Computed values

Ba1 O6 Sn1 Sr1 Ti1 [Pmmm, No. 47]; r2SCAN+rVV10 (remark: doubtful: it includes the strain energy of another functional's geometry); mixing energy relative to Ba₂TiSnO₆ and Sr₂TiSnO₆ in the P4/mmm structure 2.679 meV per atom